intermetallic Co2Pd2Ni [No. 160] by EAM (force field) (remark: without LO-TO splitting) -> top zone-centre optical mode 289 cm⁻¹
intermetallic In2Sn5 [No. 71] by LDA -> near-Fermi-level density of states (DOS, window half-width ≈ 0.2 eV) 0.502 states/eV per atom
Sc3FeIn3Ge2 [P-62m], (10-10) surface, 6.1 Å film by LDA -> total magnetic moment per atom 0.2 Bohr magnetons per atom
intermetallic Mg5TiIr6 [No. 71] by HSE06 -> calculated bandgap energy 0.0 eV
LiNbO3-type ZnSnO3 by LDA -> calculated maximum gap around the Fermi energy 1.331 eV, calculated highest occupied to lowest unoccupied eigenvalue gap 1.331 eV [observed: band gap = 3.4 eV]
Nb2TiMoC4 (niobium titanium molybdenum carbide) [No. 119], Mo-site Fe (Fe_Mo), 1 in 4 by PET-OMat-S (machine-learned potential) -> substitution energy 1.7 eV
Cd2SeTe [Pmc21], As substituting for Se, 1 in 8 by r2SCAN+D3(BJ)-ATM (remark: doubtful) -> total magnetization of the cell 0.305 μ_B, largest on-site spin moment 0.078 μ_B
Fr2PtH2 (francium platinum hydride) [No. 139], (100) face, 8.8 Å film by r²SCAN -> calculated smallest valence-to-conduction band gap at the same k-point 0.996 eV
In3Se2S2 [C2/m], (010) surface, 7.7 Å film by HSE06 -> E_vac − E_VBM 6.4 eV
HgZn3S4 [P-43m], Cl substituting for S, 1 in 16 by r²SCAN -> a 5.562 Å, average distance from the dopant site to its 4 nearest neighbors 2.651 Å, lattice volume change on a per-atom basis 2.278 %
ZrSn2Se6 [P-3m1], Sb substituting for Se (site 3 of 3), 1 in 24 by r2SCAN+rVV10 (remark: doubtful: the moment doesn't fit the electron count, so bands are partly filled on this k-mesh) -> total magnetization of the cell 0.778 μ_B, largest on-site spin moment 0.140 μ_B
Cu2ZrSTe2 [No. 2] by HSE06 -> calculated maximum gap around the Fermi energy 0.827 eV, calculated highest occupied to lowest unoccupied eigenvalue gap 0.827 eV
LiFeO3 (lithium iron oxide) [No. 148] by TASK -> largest on-site spin moment 2.719 μ_B
Sc9Ga3O2 [P-3m1], Al substituting for Ga (site 2 of 2), 1 in 6 by HSE06 -> near-Fermi-level density of states (DOS, window half-width ≈ 0.4 eV) 0.710 states/eV per atom
In3NSb2 [No. 119], (100) face, 4.2 Å film by PET-OMat-S (machine-learned potential) -> surface formation energy 0.2 J/m^2
intermetallic ScAgCuAl [No. 216], neutral Al vacancy (V_Al), 32-atom cell by r²SCAN -> mean radial displacement of the defect's first coordination shell (positive outward) 0.031 Å, largest host-atom relaxation distance 0.076 Å